Compound	Space group	Case	Theory	Remark	Result
tetragonal TbNiSb₂ (100) surface	P4/nmm, tetragonal	thickness t = 6.4 Å	GGA-PBEsol	-	net moment 1.48 μB per atom
wolframite-type ScNbO₄	P2/c, monoclinic	vanadium-for-niobium substitution, substituted fraction x = 1/8	r²SCAN	-	lattice constant a 4.810 Å; lattice constant b 5.672 Å; lattice constant c 5.066 Å; mean distance from the doped site to its 6 nearest neighbours 1.924 Å; change in volume per atom -1.053 %
orthorhombic SnHg₃Se₄ (110) surface	Pmn2₁, orthorhombic	thickness t = 11.4 Å	rev-vdW-DF2	-	ionization potential 4.72 eV
Sn3SiGe	Imm2	-	GGA-PBEsol	-	energy of formation 0.08 eV per atom
tetragonal NaLiSeO₄	I4̄, tetragonal	nitrogen-for-oxygen substitution (NO), 6.25% N doping	HSE	-	lattice constant a 5.253 Å; lattice constant c 7.728 Å; mean distance from the doped site to its nearest neighbour 1.738 Å; change in volume per atom 1.247 %
monoclinic CaMg₅Se₆	C2/m, monoclinic	neutral selenium self-interstitial (Seᵢ), 36-atom host supercell, chemical potentials taken from the elemental phases	HSE	doubtful: it includes the strain energy of another functional's geometry	defect formation energy 1.86 eV
orthorhombic Ga₃AlNP₃	Pmm2, orthorhombic	indium-for-gallium substitution (InGa) (site 3 of 3), substituted fraction x = 1/12	optB88-vdW	doubtful: it includes the strain energy of another functional's geometry	substitution energy 0.81 eV
trigonal Zr₂NiAu₃Al₂	P3m1, trigonal	neutral zirconium vacancy (VZr) (next to 6 Al, 7 Au and 1 Ni), 32-atom host supercell, chemical potentials taken from the elemental phases	HSE	doubtful: it includes the strain energy of another functional's geometry	defect formation energy 2.99 eV
tetragonal Sc₂Rh₅AlB₂	P4/mbm, tetragonal	-	r²SCAN	-	lattice constant a 9.265 Å; lattice constant c 3.049 Å
WRh	P4/mmm	-	GGA-PBEsol	-	volume 14.5 Å³ per atom
monoclinic SnGeSe₃	P2₁/c, monoclinic	-	r2SCAN+rVV10	-	calculated widest gap near the Fermi level 1.049 eV; calculated gap between filled and empty levels 1.049 eV
ZrPd5Zn4	P4/mmm	(110) surface, 8.5 Å film	GGA-PBEsol	-	surface energy 1.55 J/m²